Simulation summary

With HSE06 (partly with r²SCAN force constants) + T-matrix and Boltzmann transport, we obtain for Mg on C's site in 3C-SiC (F-43m) (charge +1, 1 unpaired electron, Mg relaxed off the site, like an interstitial beside a vacancy, no free-carrier scattering, 1e20 defects/cm³) (remark: the same calculation in r2SCAN missed its lab check on dopants that give free carriers; the defect's scattering is probably a little low; leaves out scattering by the defect's spin or reorientation; may not be converged in the phonon mesh; rough, as its electronic state depends on the k-points) a κ_L (300 K, defect IFC perturbation only) of 160 W m⁻¹ K⁻¹.